First-principles data

[r2SCAN] KGe3TaO9 [P-6c2]: field gradient Vzz (K) = 1.77 ×10²¹ V/m², field gradient's asymmetry (K) = 0.00, quadrupole coupling size (K) = 2.58 MHz, highest NQR line (K) = 1.29 MHz, field gradient Vzz (Ge) = 4.85 ×10²¹ V/m², field gradient's asymmetry (Ge) = 0.45
[r2SCAN+rVV10] Ba3Au2Sb2 [C2/m]: states at Fermi level with spin-orbit coupling = 0.49 per eV per atom
[r2SCAN] scandium ruthenium germanide (Sc2RuGe2) [P4/mbm]: field gradient Vzz (Sc) = 0.95 ×10²¹ V/m², field gradient's asymmetry (Sc) = 0.53, quadrupole coupling size (Sc) = 5.08 MHz, highest NQR line (Sc) = 1.06 MHz, field gradient Vzz (Ru) = 4.45 ×10²¹ V/m², field gradient's asymmetry (Ru) = 0.00
[r2SCAN+rVV10] Fr2SiSb2 [Ibam]: nearest neighbours (Si–Sb) = 2.61 Å, nearest neighbours (Fr–Sb) = 3.88 Å
[r2SCAN+rVV10] cesium lanthanum cerium sulfide (Cs2LaCeS4) [P2/m]: volume = 31.9 Å³ per atom
[r2SCAN] cesium palladium fluoride (Cs2PdF5) [P4/mmm]: formation energy = -2.38 eV per atom
[HSE06] potassium copper mercury sulfide (KCuHgS2) [P2/c]: computed band gap = 2.48 eV
[r2SCAN+U] FeTaO4 (iron orthotantalate) [P2/c]: electron effective mass = 17.00 electron masses
[r2SCAN] MnCo3As4 [P2/m]: magnetic moment = 0.72 μB per atom
[r2SCAN+U] manganese iridium oxide (MnIrO4) [I4_1md]: shear modulus = 92.8 GPa, Young's modulus = 238 GPa, Poisson ratio = 0.28, density = 8.49 g/cm³, hydrostatic bulk modulus = 183 GPa, universal anisotropy index = 3.0
[r2SCAN] indium fluoride (In2F3) [P-1]: mean Bader basin volume (In) = 21.9 Å³, mean Bader basin volume (F) = 15.7 Å³
[r2SCAN] zirconium tin antimonide (Zr2SnSb2) [P4/mbm]: states at Fermi level with spin-orbit coupling = 0.49 per eV per atom
[r2SCAN+rVV10] rubidium potassium bromide (Rb2K3Br5) [C2/m]: formation energy = -1.94 eV per atom
[r2SCAN+rVV10 shifted to the HSE06 gap] HgInAlTe4 [I-4]: refractive index at 589 nm (across c) = 3.64, refractive index at 589 nm (along c) = 3.49
[r2SCAN] Mg-Zn compound MgZn4 [Cmcm]: states at the Fermi level = 0.24 per eV per atom
[r2SCAN] titanium germanide (Ti3Ge) [Pmmn]: reflectance (450 nm) = 49 %, reflectance (550 nm) = 54 %, reflectance (633 nm) = 55 %, reflectance (650 nm) = 56 %